{"formula": "Zr-doped rutile TiO2 (1 Zr replacing Ti in 8 formula units)", "case": "(101) film coherently strained to RuO2, space group P1, axes of the ideal rutile cell", "xc": "DFT (LDA)", "remark": "the same calculation in PBEsol on the r2SCAN+rVV10 structure missed its lab check; for one orientation of the dopants", "aa component of the electronic dielectric tensor": 7.26, "b-axis optical permittivity": 7.00, "c-axis electronic dielectric constant": 8.22}
{"formula": "4H-silicon carbide", "sg": "P6_3mc", "case": "phosphorus substitutional on carbon next to the carbon self-interstitial (P_{C}–C_{i}), polytype 4H, defect charge -1, local symmetry C1", "xc": "RPBE at r²SCAN's lattice", "C–C bond length at the defect [Å]": 1.463}
{"formula": "gas-phase dissociative ionization e⁻ + CH2SiMe3 → SiMe3 + CH2⁺ + 2 e⁻", "case": "parent molecule: trimethylsilylmethyl radical", "xc": "ωB97M-V//ωB97X-D3(BJ)", "remark": "not checked against measurements", "minimum energy thermochemically required for the reaction at 0 K [eV]": 14.71}
{"formula": "inverse perovskite Ba3PbO", "sg": "Pm-3m", "case": "r2SCAN structure", "xc": "PBEsol + Boltzmann transport with a constant mean free path", "remark": "the same calculation in r2SCAN missed its lab check; without dispersion, so weakly bound layers or chains may lie too far apart; its Fermi surface is small, so slight doping could change this greatly; it has a gap, or nearly one, in some functional, so may be no metal; the mean Hall coefficient's sign depends on the scattering that is assumed; may not be converged", "single-band carrier concentration at 295 K from the absolute value of the mean RH [×10²² cm⁻³]": 0.0250, "μH/λ at 295 K (mean free path λ in nm) [cm2/V·s]": 4.92}